Relaxed structures from a DFT study of cleavage through a sheet of Te on N sites in the (10-10) plane of AlN (P63mc); wurtzite structure, 1.62 Te per nm² or 1 per 4 primitive cells of the plane, neutral cell, cut between atomic planes 1.79 Å apart, with Al and N outermost on both sides

They can include metastable forms, forms that only their symmetry keeps from distorting, and reference structures, such as a clean host or a free molecule. Many lattices were held, and may come from another functional. Learned potentials proposed many of the starting structures, and made any amorphous part.

A slab (32 Al, 31 N and 1 Te atoms), relaxed in r2SCAN with the first 16 atoms held:
64
Lattice="6.2097 -4.9754 0 6.2097 4.9754 0 0 0 21.5" pbc="T T F"
N 6.209 -4.375 9.835
Al 3.104 -2.476 9.835
Al 6.209 -2.476 9.835
Al 9.314 -2.476 9.835
N 3.104 0.6 9.835
N 6.209 0.6 9.835
N 9.314 0.6 9.835
Al 6.209 2.499 9.835
Al 6.209 -4.964 11.628
N 3.104 -1.887 11.628
N 6.209 -1.887 11.628
N 9.314 -1.887 11.628
Al 3.104 0.011 11.628
Al 6.209 0.011 11.628
Al 9.314 0.011 11.628
N 6.209 3.088 11.628
N 3.105 -2.382 6.313
N 6.209 -2.381 6.313
N 9.314 -2.382 6.313
N 6.209 2.592 6.313
Al 6.209 -4.109 6.562
Al 3.104 0.865 6.564
Al 6.209 0.864 6.567
Al 9.314 0.865 6.564
Al 4.657 -1.791 7.029
Al 7.762 -1.791 7.029
Al 4.657 3.184 7.027
Al 7.761 3.184 7.027
N 1.551 0.102 7.103
N 4.656 0.102 7.106
N 7.763 0.102 7.106
N 10.867 0.102 7.103
N 4.657 -1.899 8.987
N 7.762 -1.899 8.987
Al 1.553 -0.029 9.014
Al 4.659 -0.029 9.019
Al 7.76 -0.029 9.019
Al 10.866 -0.029 9.014
N 4.657 3.078 8.986
N 7.762 3.078 8.986
Al 4.666 -2.489 12.515
Al 7.753 -2.489 12.515
N 4.657 0.624 12.463
N 7.761 0.624 12.463
Al 4.67 2.507 12.5
Al 7.748 2.507 12.5
N 1.532 0.582 12.561
N 10.887 0.582 12.561
N 4.611 -1.821 14.283
N 7.807 -1.821 14.283
Al 4.591 0.066 14.261
Al 7.828 0.066 14.261
N 4.707 3.059 14.348
N 7.711 3.059 14.348
Al 1.629 -0.021 14.402
Al 10.79 -0.021 14.402
Al 3.106 2.398 14.993
Al 9.312 2.398 14.993
N 6.209 0.338 15.123
N 3.135 0.643 15.128
N 9.284 0.643 15.128
Al 6.209 -1.72 15.242
Al 6.209 2.268 15.292
Te 6.209 -4.201 16.395

A slab (32 Al, 31 N and 1 Te atoms, net moment 1 μB), relaxed in r2SCAN with the first 16 atoms held:
64
Lattice="6.2097 -4.9754 0 6.2097 4.9754 0 0 0 21.5" pbc="T T F"
N 6.209 -4.375 9.835
Al 3.104 -2.476 9.835
Al 6.209 -2.476 9.835
Al 9.314 -2.476 9.835
N 3.104 0.6 9.835
N 6.209 0.6 9.835
N 9.314 0.6 9.835
Al 6.209 2.499 9.835
Al 6.209 -4.964 11.628
N 3.104 -1.887 11.628
N 6.209 -1.887 11.628
N 9.314 -1.887 11.628
Al 3.104 0.011 11.628
Al 6.209 0.011 11.628
Al 9.314 0.011 11.628
N 6.209 3.088 11.628
N 3.105 -2.383 6.312
N 6.209 -2.382 6.313
N 9.314 -2.383 6.312
N 6.209 2.591 6.312
Al 6.209 -4.111 6.562
Al 3.104 0.864 6.565
Al 6.209 0.863 6.568
Al 9.314 0.864 6.565
Al 4.656 -1.792 7.029
Al 7.762 -1.792 7.029
Al 4.657 3.183 7.027
Al 7.761 3.183 7.027
N 1.551 0.101 7.103
N 4.656 0.101 7.106
N 7.763 0.101 7.106
N 10.868 0.101 7.103
N 4.657 -1.9 8.986
N 7.762 -1.9 8.986
Al 1.553 -0.03 9.014
Al 4.659 -0.029 9.019
Al 7.76 -0.029 9.019
Al 10.865 -0.03 9.014
N 4.657 3.077 8.985
N 7.762 3.077 8.985
Al 4.665 -2.491 12.51
Al 7.754 -2.491 12.51
N 4.657 0.626 12.462
N 7.762 0.626 12.462
Al 4.673 2.51 12.506
Al 7.745 2.51 12.506
N 1.531 0.581 12.561
N 10.887 0.581 12.561
N 4.604 -1.822 14.273
N 7.814 -1.822 14.273
Al 4.59 0.065 14.258
Al 7.828 0.065 14.258
Al 1.626 -0.024 14.404
Al 10.793 -0.024 14.404
N 4.713 3.057 14.355
N 7.706 3.057 14.355
Al 3.109 2.392 14.974
Al 9.31 2.392 14.974
N 6.209 0.31 15.119
N 3.134 0.64 15.129
N 9.284 0.64 15.129
Al 6.209 -1.713 15.214
Al 6.209 2.252 15.344
Te 6.209 -4.142 16.394

A periodic cell of the crystal with a sheet of the guest (32 Al, 31 N and 1 Te atoms), relaxed in r2SCAN with its height free:
64
Lattice="6.2097 -4.9754 0 6.2097 4.9754 0 0 0 10.9719" pbc="T T T"
N 3.103 -1.881 0.893
N 9.317 -1.881 0.893
Al 3.097 0.02 0.915
Al 9.323 0.02 0.915
N 6.21 2.929 0.946
N 6.21 -1.746 0.981
Al 6.21 0.132 1
Al 6.21 4.764 1.524
Al 4.662 -2.441 1.845
Al 7.758 -2.441 1.845
N 1.636 0.647 1.913
N 4.624 0.594 1.857
N 7.795 0.594 1.857
N 10.783 0.647 1.913
Al 4.615 2.465 1.866
Al 7.804 2.465 1.866
N 4.665 -1.886 3.663
N 7.754 -1.886 3.663
Al 1.515 -0.021 3.687
Al 4.644 0.008 3.655
Al 7.775 0.008 3.655
Al 10.905 -0.021 3.687
N 4.627 3.038 3.677
N 7.792 3.038 3.677
Al 3.134 -2.507 4.569
Al 6.21 -2.471 4.588
Al 9.285 -2.507 4.569
N 3.096 0.575 4.566
N 6.21 0.584 4.563
N 9.323 0.575 4.566
Al 6.21 2.487 4.555
N 6.21 -4.352 4.653
Al 3.133 -0.007 6.323
Al 9.287 -0.007 6.323
Al 6.21 -4.96 6.414
N 3.116 -1.901 6.375
N 6.21 -1.901 6.41
N 9.304 -1.901 6.375
Al 6.21 -0.007 6.356
N 6.21 3.089 6.375
Al 4.654 2.471 7.242
Al 7.766 2.471 7.242
Al 4.651 -2.471 7.318
Al 7.768 -2.471 7.318
N 1.613 0.585 7.264
N 4.667 0.597 7.255
N 7.752 0.597 7.255
N 10.807 0.585 7.264
Al 1.881 -0.168 8.937
Al 10.539 -0.168 8.937
N 4.606 -1.767 9.089
N 7.813 -1.767 9.089
Al 4.653 0.12 9.068
Al 7.766 0.12 9.068
N 4.617 2.966 9.082
N 7.803 2.966 9.082
Al 3.149 -2.492 10.068
Al 9.27 -2.492 10.068
Al 6.21 -1.827 10.076
N 6.21 0.52 10.055
N 3.162 0.6 10.055
N 9.257 0.6 10.055
Al 6.21 2.506 10.056
Te 6.21 -4.305 10.186

A periodic cell of the crystal with a sheet of the guest (32 Al, 31 N and 1 Te atoms, net moment 1 μB), relaxed in r2SCAN with its height free:
64
Lattice="6.2097 -4.9754 0 6.2097 4.9754 0 0 0 10.9683" pbc="T T T"
N 3.103 -1.881 0.885
N 9.319 -1.881 0.885
Al 3.099 0.019 0.908
Al 9.324 0.019 0.908
N 6.211 2.928 0.935
N 6.211 -1.745 0.972
Al 6.211 0.132 0.992
Al 6.211 4.763 1.539
Al 4.662 -2.44 1.838
Al 7.76 -2.44 1.838
N 4.627 0.593 1.848
N 7.796 0.593 1.848
N 1.646 0.654 1.9
N 10.777 0.654 1.9
Al 4.618 2.463 1.859
Al 7.804 2.463 1.859
Al 4.642 0.01 3.647
Al 7.78 0.01 3.647
N 4.668 -1.883 3.656
N 7.754 -1.883 3.656
Al 1.502 -0.024 3.673
Al 10.921 -0.024 3.673
N 4.624 3.032 3.671
N 7.798 3.032 3.671
Al 6.211 2.486 4.543
Al 3.138 -2.509 4.56
Al 6.211 -2.469 4.581
Al 9.284 -2.509 4.56
N 3.092 0.574 4.555
N 6.211 0.583 4.555
N 9.33 0.574 4.555
N 6.211 -4.345 4.659
Al 3.132 -0.007 6.311
Al 6.211 -0.008 6.347
Al 9.29 -0.007 6.311
Al 6.211 -4.961 6.41
N 3.118 -1.902 6.368
N 6.211 -1.901 6.404
N 9.304 -1.902 6.368
N 6.211 3.087 6.367
N 4.667 0.596 7.246
N 7.755 0.596 7.246
Al 4.655 2.471 7.233
Al 7.768 2.471 7.233
Al 4.653 -2.472 7.31
Al 7.77 -2.472 7.31
N 1.615 0.584 7.259
N 10.807 0.584 7.259
Al 1.877 -0.164 8.933
Al 10.545 -0.164 8.933
N 4.608 -1.764 9.08
N 7.814 -1.764 9.08
Al 4.658 0.122 9.06
Al 7.764 0.122 9.06
N 4.617 2.968 9.072
N 7.805 2.968 9.072
N 6.211 0.528 10.046
N 3.165 0.601 10.044
N 9.257 0.601 10.044
Al 6.211 2.51 10.047
Al 3.15 -2.49 10.057
Al 9.272 -2.49 10.057
Al 6.211 -1.837 10.066
Te 6.211 -4.309 10.189
